Simulation summary

[DFT-r2SCAN] Sc₈FeCu₂ (space group #12): energy of formation = -0.13 eV/atom